Computed values

Calculations on FeCoSi2 (P21, no. 4) with r2SCAN yield an energy lowering from the most stable collinear to a spiral spin structure of 0.0 meV per magnetic atom, a spin-spiral turn angle between the closest neighbors that turn, measured from collinear alignment of 0.00 degrees and a spin-spiral twist rate q of 0 ° per nm. With r2SCAN+rVV10, we obtain for WBi3 (P4/nmm, no. 129) a calculated band gap E_g of 0.00 eV. With r2SCAN+rVV10, we obtain for Zr3CO4 (Cmcm) a net magnetization of 0.00 Bohr magnetons per atom. Calculations on NaTcO(AsO4) (C2/c, no. 15) with HSE06 yield a mean atomic volume of 12.3 Å3/atom. With r2SCAN+rVV10, we obtain for InAlSnO5 (Pbam) a density of 6.32 g/cm3, a decomposition energy (negative if stable) of 187 meV atom⁻¹ and a cohesive energy of the solid of 5.21 eV atom⁻¹. With PBEsol, we obtain for the (1 1 1) Fe6Al2C surface (Fm-3m, no. 225) an electron work function of 5.03 eV. With r2SCAN, we obtain for Bi2O3 (R3, no. 146) a modulus of rigidity of 13 GPa and a tensile modulus of 32 GPa. Experimentally, Bi2O3 (β (tetragonal)) has a Young's modulus of 90 GPa (490 nm film on fused quartz, (021) oriented, nanoindentation). With r2SCAN+U+rVV10, we obtain for MnCrF7 (P21/c, no. 14) (remark: the magnetic order is undecided) a largest atomic magnetic moment of 2.39 μ_B, a magnetic polarization J of 0.00 T and a FM stabilisation energy against the most favourable competing order of -3 meV per magnetic atom.